Calculations on Ru(C6H6)(chd) adsorbed on Ru(0001) precovered with 5.0 O per nm² (1.59 nm² cell, chd: 1,3-cyclohexadiene) with optB88-vdW//rev-vdW-DF2 (remark: the same calculation in rev-vdW-DF2 missed its lab check on clean surfaces) yield an adsorbate binding energy (negative = attractive) of -1.59 eV and a shift in adsorption energy vs. the clean surface (positive if weaker) of 0.06 eV.